First-principles data

1. gaseous In(NH2)(NHtBu)2, name: amidobis(tert-butylamido)indium: ωB97M-V//ωB97X-D3(BJ) N 2p character of the orbital vacated on vertical ionization 83 %, C 2p character of the orbital vacated on vertical ionization 9 %, r_rms of the orbital vacated on vertical ionisation 1.8 angstrom
2. gaseous WF5(NiPr2), name: (diisopropylamido)pentafluorotungsten: ωB97M-V//ωB97X-D3(BJ) N 2p character of the orbital vacated on vertical ionization 52 %, C 2p character of the orbital vacated on vertical ionization 16 %, W 5d character of the orbital vacated on vertical ionization 14 %, F 2p character of the orbital vacated on vertical ionization 12 %, r_rms of the orbital vacated on vertical ionisation 1.8 angstrom
3. gaseous Hf(allyl)(NMe2)3, name: (allyl)tris(dimethylamido)hafnium: ωB97M-V//ωB97X-D3(BJ) N 2p character of the orbital vacated on vertical ionization 70 %, H 1s character of the orbital vacated on vertical ionization 16 %, C 2p character of the orbital vacated on vertical ionization 7 %, Hf 5d character of the orbital vacated on vertical ionization 5 %, r_rms of the orbital vacated on vertical ionisation 2.3 angstrom